According to PBE+D3(BJ), a neutral copper interstitial defect (Cu_i) in ordered Mg0.25Cd0.5Zn0.25S (Pm) (vs. pure elements, 32 atoms/cell) (remark: doubtful: it includes the strain energy of another functional's geometry) has a formation energy of 2.38 eV.
According to PET-OMat-S (machine-learned potential), neutral interstitial germanium (Ge_i) in SnGe2 (P-6m2) (tin-rich, 36 atoms/cell) has a formation energy of 1.66 eV.
According to PET-MAD-S 1.6 (machine-learned potential), a neutral W-on-Ti antisite (next to 4 Mo, 6 Si and 2 Ti) in Ti2WMoSi4 (Pmm2) (32-atom cell, from the pure elements) has a formation energy of 1.19 eV.
According to rev-vdW-DF2, a neutral tellurium-on-bismuth antisite (Te_Bi) in GeBi2Sb2Te7 (P-3m1) (vs. pure elements, 36 atoms/cell) (remark: doubtful) has a formation energy of 1.24 eV.
At the r2SCAN+D3(BJ)-ATM level, a neutral Y vacancy in YAgMg (P31m) (27-atom cell, from the pure elements) (remark: doubtful: it includes the strain energy of another functional's geometry) shows a formation energy of 0.80 eV.
At the MACE-MPA-0 (machine-learned potential) level, a neutral vacancy on the silicon sublattice (V_Si) (next to 4 C) in Si5C3 (P1) (carbon-rich, 32 atoms/cell) shows a formation energy of 3.41 eV.
At the SevenNet-l3i5 (machine-learned potential) level, a neutral vacancy on the oxygen sublattice (V_O) (3-fold site) in kyawthuite (BiSbO4) (vs. pure elements, 36 atoms/cell) shows a formation energy of 2.87 eV.
According to GGA-PBE, a neutral vacancy on the manganese sublattice (V_Mn) in pyrochlore In2Mn2O7 (vs. pure elements, 44 atoms/cell) has a formation energy of 9.71 eV.